Computed values

With r²SCAN, we obtain for ZnTe (F-43m) with In on 3.12% of the Zn sites (5.6×10²⁰ cm⁻³) (periodic array of neutral dopants, at the undoped r2SCAN+rVV10 lattice, no spin-orbit coupling) (remark: not checked against measurements; its carriers are neither clearly free nor bound) a mean energy of the minority-spin In s level in the conduction band (above the valence band edge) of 2.13 eV, a bottom of the minority-spin In s level in the conduction band (above the valence band edge) of 1.91 eV, a top of the minority-spin In s level in the conduction band (above the valence band edge) of 2.23 eV, a filling of the minority-spin In s level in the conduction band of 3 % and a share on In of the minority-spin In s level in the conduction band of 36 %.